First-principles data

[HSE06] Ir8Mo, (100) film, approximately 8 Å thick, {110} in cubic notation, with cobalt replacing the outermost iridium: net magnetic moment μ = 0.83 μB/atom
[PBEsol] FeTa5 (space group P4/mmm), (110) surface plane, thickness t = 6.7 Å: net magnetic moment μ = 0.08 μB/atom
[r2SCAN] GaRh2V (space group I4/mmm), (100) surface plane, thickness t = 3.9 Å: net magnetic moment μ = 0.39 μB/atom
[PBEsol] B4Co5Ni3 (space group Amm2): net magnetic moment μ = 0.34 μB/atom
[HSEsol] trirutile-type NiO6Ta2, (001) surface plane, thickness t = 18.0 Å: net magnetic moment μ = 0.22 μB/atom
[r2SCAN] Pd5V2 (space group C2/c), (001) surface plane, thickness t = 3.5 Å: net magnetic moment μ = 0.69 μB/atom
[r2SCAN] BC3Fe6Ho2 (space group P-6m2) (remark: doubtful: it relaxed to a cell whose proportions differ from the given one's by over 8%): net magnetic moment μ = 1.20 μB/atom
[TM] Co2NiPd (space group P3m1): net magnetic moment μ = 1.12 μB/atom